When Ba2Pd6BiP (Pmmn) is calculated with r²SCAN, the density of states at the Fermi level with spin-orbit coupling is 0.44 per eV per atom. We ran r2SCAN+rVV10 on La6Ge3TeS2 (C2/m) and found that its density of states at the Fermi level with spin-orbit coupling is 0.16 per eV per atom. When Ca3Pt3CuAs4 (Pmmm) is calculated with r²SCAN, the density of states at the Fermi level with spin-orbit coupling is 0.24 per eV per atom. We ran r²SCAN on ZrPt (Cmcm) and found that its density of states at the Fermi level with spin-orbit coupling is 0.38 per eV per atom and its cohesive energy including spin-orbit coupling is 6.57 eV per atom. We ran r2SCAN+rVV10 on Th2AsI2 (P-3m1) and found that its density of states at the Fermi level with spin-orbit coupling is 0.40 per eV per atom. We ran r²SCAN on Sc4InSnN2 (P-6m2) and found that its density of states at the Fermi level with spin-orbit coupling is 0.45 per eV per atom. We ran r²SCAN on V2WMo5 (I4/mmm) and found that its density of states at the Fermi level with spin-orbit coupling is 0.43 per eV per atom. We ran r²SCAN on Ta2Nb5Au (I4/mmm) and found that its density of states at the Fermi level with spin-orbit coupling is 0.86 per eV per atom. When GeSb4Te6S (P-3m1) is calculated with r2SCAN+rVV10, the density of states at the Fermi level with spin-orbit coupling is 0.002 per eV per atom. We ran r²SCAN on Pt7ZnGe2 (I4/mmm) and found that its density of states at the Fermi level with spin-orbit coupling is 0.49 per eV per atom. When Y2PdPt3Ge4 (P-4m2) is calculated with r²SCAN, the density of states at the Fermi level with spin-orbit coupling is 0.49 per eV per atom. When CoNi2Pt (I-4m2) is calculated with r²SCAN, the density of states at the Fermi level with spin-orbit coupling is 0.99 per eV per atom and the cohesive energy including spin-orbit coupling is 4.81 eV per atom. When Au6Zn2Ga (C2/m) is calculated with r²SCAN, the density of states at the Fermi level with spin-orbit coupling is 0.28 per eV per atom. When La2Pt4CuGa3 (P-4m2) is calculated with r²SCAN, the density of states at the Fermi level with spin-orbit coupling is 0.44 per eV per atom. When Hf5Fe4Ir (P4/mmm) is calculated with r²SCAN, the density of states at the Fermi level with spin-orbit coupling is 0.35 per eV per atom and the cohesive energy including spin-orbit coupling is 5.82 eV per atom. We ran r²SCAN on Fe2Pt8Zn (C2/m) and found that its density of states at the Fermi level with spin-orbit coupling is 0.64 per eV per atom and its cohesive energy including spin-orbit coupling is 4.98 eV per atom.